Computed values

monoclinic IrBiSb (space group P2$_{1}$/c) was studied in DFT-HSE06 (remark: doubtful: the gap is so narrow that the bands may be inverted), where its hole mass (harmonic mean over directions) equals 0.206 m_e.

Ge2TeSSe2 (space group #4) was studied in r2SCAN+D3(BJ), where its hole mass (harmonic mean over directions) equals 0.847 m_e.

tolovkite (IrSbS) was studied in DFT-r2SCAN, where its hole mass (harmonic mean over directions) equals 0.481 m_e.

Within rev-vdW-DF2, Ga2Te5 (space group Cmc21) (remark: doubtful) is found to have a hole mass (harmonic mean over directions) of 0.301 m_e.

Within DFT-PBEsol, BaCaCdAsBi (space group Cmc21) (remark: doubtful: the gap is so narrow that the bands may be inverted) is found to have a hole mass (harmonic mean over directions) of 0.097 m_e.

CdS (space group Cmc21) was studied in DFT-PBEsol, where its hole mass (harmonic mean over directions) equals 0.320 m_e. Experiment gives CdS (P63mc) a hole mass of 0.8 m_e (density-of-states).

Within DFT (LDA), a two-dimensional crystal of monoclinic SnSe (space group P2$_{1}$/m) (2 ML) (remark: doubtful: the cells may differ in a second way, such as a distortion that only some of them made, so their differences needn't come from the stated change) is found to have a hole mass (harmonic mean over directions) of 0.144 m_e.

orthorhombic RbAu$_{2}$PSe$_{4}$ (space group I222) was studied in DFT-PBEsol, where its hole mass (harmonic mean over directions) equals 0.459 m_e.

rhombohedral K$_{3}$Na$_{3}$As$_{2}$PH$_{3}$ (space group R3) was studied in DFT-HSE06, where its hole mass (harmonic mean over directions) equals 0.874 m_e and its energy of mixing from KNaPH and KNaAsH in the P3m1 structure equals 0.607 meV/atom.

Within HLE16, monoclinic W$_{3}$S$_{4}$Te$_{2}$ (space group Cm) is found to have a hole mass (harmonic mean over directions) of 1.064 m_e.

orthorhombic RbSr$_{2}$TaO$_{5}$ (space group Immm) was studied in r2SCAN+rVV10 (remark: doubtful), where its hole mass (harmonic mean over directions) equals 2.703 m_e.

monoclinic Sc$_{2}$SnGeSb$_{2}$Te$_{8}$ (space group Pm) was studied in r2SCAN+rVV10, where its hole mass (harmonic mean over directions) equals 0.307 m_e and its energy of mixing from ScSnSbTe4 and ScGeSbTe4 in the R3m structure equals 2.700 meV/atom.

Within DFT-PBEsol, monoclinic GaAl$_{2}$P$_{3}$ (space group Cc) is found to have a hole mass (harmonic mean over directions) of 0.299 m_e, a shear modulus (Hill average) of 47.98 GPa, a Young's modulus (Hill average) of 121.4 GPa, a Poisson's ratio (Hill average) of 0.266, a Vickers hardness (empirical estimate) of 7.244 GPa and a longitudinal speed of sound in a polycrystal of 7.143 km/s.

Within MGGAC, Ba3SrPd4Te4 (space group C2) is found to have a hole mass (harmonic mean over directions) of 0.396 m_e.

Within TASK, tetragonal InAl$_{2}$As$_{2}$Sb (space group I$\bar{4}$m2) is found to have a hole mass (harmonic mean over directions) of 0.227 m_e.

Within DFT-r2SCAN, triclinic InAlGaAs$_{2}$Sb (space group P1) is found to have a hole mass (harmonic mean over directions) of 0.129 m_e, a shear modulus (Hill average) of 35.50 GPa, a Young's modulus (Hill average) of 89.28 GPa, an energy of mixing from InAl2As2Sb and InGa2As2Sb in the Cm structure of 1.710 meV/atom, a Poisson's ratio (Hill average) of 0.258 and a Vickers hardness (empirical estimate) of 5.360 GPa.

Within DFT-r2SCAN, monoclinic Ag$_{4}$Cd$_{2}$SnGeS$_{8}$ (space group Pm) is found to have a hole mass (harmonic mean over directions) of 0.458 m_e and an energy of mixing from Ag2CdGeS4 and Ag2CdSnS4 in the Pmn21 structure of 1.876 meV/atom.

Within DFT-HSE06, Zr6TeSSe10 (space group P1) is found to have a hole mass (harmonic mean over directions) of 0.276 m_e.

Within r2SCAN+D3(BJ), a two-dimensional crystal of orthorhombic MoSSe (space group Pnnm) (3 ML) is found to have a hole mass (harmonic mean over directions) of 0.935 m_e.

tetragonal HfZrSiGeO$_{8}$ (space group I$\bar{4}$m2) was studied in WC, where its hole mass (harmonic mean over directions) equals 2.732 m_e.

monoclinic CdHgGeTe$_{4}$ (space group C2) was studied in DFT-PBEsol, where its hole mass (harmonic mean over directions) equals 0.159 m_e and its energy of mixing from Hg2GeTe4 and Cd2GeTe4 in the I-42m structure equals 0.951 meV/atom.

Na2ReI6 (space group P-31m) was studied in DFT-PBEsol (remark: not the ground state; doubtful), where its hole mass (harmonic mean over directions) equals 1.264 m_e.

A sheet of Hf2ZrS2Se4 (space group C2/m) (1 layer) was studied in GLLB-SC, where its hole mass (harmonic mean over directions) equals 0.237 m_e.

Within DFT-r2SCAN, trigonal Rb$_{2}$KTaNb$_{2}$O$_{9}$ (space group P3m1) is found to have a hole mass (harmonic mean over directions) of 1.698 m_e, an elastic constant C11 of 229.9 GPa, an elastic constant C12 of 81.33 GPa, an elastic constant C13 of 47.43 GPa, an elastic constant C33 of 230.9 GPa and an elastic constant C44 of 25.70 GPa.